{"compound": "amorphous gallium-zinc oxide (1:1 Ga:Zn)", "system": "Ga atom (bonded to 4 O; 3.46 Å from the defect) at interstitial H (charge -1; as a hydroxyl; nearest metals Zn at 2.3 Å, Ga at 2.3 Å, Ga at 2.5 Å, Ga at 3.2 Å and Zn at 3.3 Å)", "method": "r²SCAN", "remark": "not checked against measurements; a learned potential made the glass; it may ionize in a larger cell; metals trap two of the electrons, and in HSE06 such forms are almost never as stable as charge +1; includes a lasting rearrangement of the glass; without the cell's charged background, about 0.2 eV higher per unit of positive charge; with the core hole its sign may differ", "Ga 1s XPS binding energy shift (initial-state approximation) referenced to the mean of all Ga sites in the defect-free film [eV]": -0.32, "initial-state contribution to the Ga 1s binding energy shift, referenced to the same atom with no defect present [eV]": -0.01}
{"compound": "free pair of neutral magnesium and krypton atoms", "system": "lowest-lying state found, measured from the free-atom dissociation limit", "method": "scalar-relativistic r²SCAN", "remark": "not checked against measurements", "interaction energy at a separation of 3 Å [eV]": 0.281, "interaction energy at a separation of 3.25 Å [eV]": 0.154, "interaction energy at a separation of 3.5 Å [eV]": 0.078, "interaction energy at a separation of 3.75 Å [eV]": 0.036}
{"compound": "interstitial Cr inside the layer in free-standing monolayer 2H-WS2", "method": "r²SCAN+rVV10 + spin-orbit coupling", "remark": "the same atoms are lower as another defect; such values missed their lab check", "E(+1/0) - E_VBM [eV]": -0.06, "E_CBM - E(+1/0) [eV]": 1.77, "absolute (+1/0) transition level (vacuum level = 0) [eV]": -5.78, "E(0/−1) - E_VBM [eV]": 1.51, "E_CBM - E(0/−1) [eV]": 0.20, "absolute (0/-1) transition level (vacuum level = 0) [eV]": -4.21}
{"compound": "acid attack by H3O⁺ on the phosphosilicate glass (PSG) model cluster PO(OH)2-OSi(OH)3 in water with hydrolysis of the P–O bond", "system": "3 additional explicit water molecules, 1 M etchant, associative mechanism", "method": "ωB97M-V/C-PCM//B3LYP-D4", "remark": "this method missed its lab check; probably too high, as the hydronium must stay beside the bond", "reactant-complex free energy at 25 °C, referenced to the free reactants [kJ/mol]": 17.8, "ΔGIM relative to the sum of the isolated reactants (adduct intermediate, T = 25 °C) [kJ/mol]": 105.2, "ΔG(separated reactants → TS2) for P–O bond cleavage with 2 transfers of H at 25 °C [kJ/mol]": 120.4, "ΔG(separated reactants → product complex) at 25 °C [kJ/mol]": 23.3}
{"compound": "clean Ru(0001)", "system": "(cyclopentadienyl)trimethoxohafnium adsorbed on a full inhibitor layer of (dimethylamino)trimethylsilane (bound by SiMe3(NMe2) → SiC5H14N* + ½ H2; 1.9 per nm²), less one molecule per cell,, cell footprint 1.57 nm²", "method": "rev-vdW-DF2//r²SCAN+rVV10", "remark": "not checked against measurements", "energy of molecular adsorption, with negative values meaning bound [eV]": -1.84}
{"compound": "reaction Ir(acac)3* → Ir(acac)2* + acac* on Ir(111) precovered with 3.7 NH per nm²", "system": "1.61 nm² cell, acac: acetylacetonate", "method": "RPBE//rev-vdW-DF2", "remark": "the search may have missed a lower arrangement of the layer; the reactant is unbound in this method, so this means little", "transition-state energy relative to the adsorbed reactant [eV]": 4.27}
{"compound": "CHCHCH(ads) → C2H2(ads) + CH(ads) on Al-terminated theta-CuAl2(001)", "method": "r²SCAN+rVV10//rev-vdW-DF2", "remark": "the same calculation in rev-vdW-DF2 missed its lab check; a much lower path may exist", "transition-state energy relative to the adsorbed reactant [eV]": 1.55}
{"compound": "the reaction SiH3I* → SiH2I* + H* on Si-terminated IrSi(011) (axes b < a < c)", "method": "RPBE//rev-vdW-DF2", "remark": "not checked against measurements", "ΔrE for separately adsorbed species [eV]": -1.54}
{"compound": "the gas-phase dissociation Rh(allyl)(CO) → Rh(CO) + allyl", "method": "B2GP-PLYP-D3(BJ)//ωB97X-D3(BJ)", "remark": "not checked against measurements", "dissociation energy at 0 K [eV]": 3.07}
{"compound": "surface-bound SiI2 on silicon-terminated CoSi2(111)", "method": "rev-vdW-DF2", "remark": "this method missed its lab check", "ΔE_ads (negative for stable adsorption) [eV]": -2.46, "formation energy taking HI(g), SiH4(g) and H2(g) as reference states [eV]": -2.54}
{"compound": "the reaction Ni(CO)4* → Ni(CO)3* + CO* on Al/Ni-terminated NiAl(110) precovered with 22.4 Ni per nm²", "system": "0.94 nm² cell", "method": "rev-vdW-DF2", "remark": "this method missed its lab check on clean surfaces' barriers; the surface itself rearranges; an adsorbed state may be short-lived; it may split as it lands", "transition-state energy relative to the adsorbed reactant [eV]": 0.35}
{"compound": "Chevrel phase CdMo6Se8", "system": "after r2SCAN structural relaxation", "method": "GGA-PBEsol", "(ρ₀λ)_a, constant mean free path [×10⁻¹⁶ Ω m²]": 42.6, "resistivity–mean free path product for transport along c, constant-λ approximation [×10⁻¹⁶ Ω m²]": 39.4, "ρλ product (constant mean free path, from the direction-averaged conductivity) [×10⁻¹⁶ Ω m²]": 41.5}